Calculations on Gd2Hf2O7 in Fd-3m with DFT (r2SCAN) yield a bulk modulus B of 182 GPa.